[r2SCAN+rVV10] wurtzite Al0.67Sc0.33N(0001) film sandwiched between two Al(111) electrodes under short-circuit boundary conditions, 8 cation planes thick, ordered alloy with zigzag chains of the rarer cation, fcc Al strained to fit the film, abrupt single-domain model, with 1 N added for each outermost cation at its top interface (remark: not checked against measurements; an electrode reconstructed; a band edge is near the Fermi level in r2SCAN+rVV10, so carriers may spill into the film; such voltages were far off in lab checks, mostly with the wrong sign): built-in bias Vbi (TE minus BE electron barrier, D = 0) = -0.09 V
[LAK on r2SCAN geometries] a-InGaZnO4 (cooling rate 270 K/ps), O atom (bonded to 1 In, 1 Ga and 2 Zn; 2.31 Å from the defect) at an O vacancy (charge 0; the missing O was bonded to 1 In and 2 Ga; nearest metals Ga at 1.4 Å, Ga at 1.5 Å, In at 2.3 Å, In at 3.3 Å and In at 3.7 Å) (remark: such values missed their lab check; a learned potential made the glass; includes a lasting rearrangement of the glass): C_Q(¹⁷O) = -0.95 MHz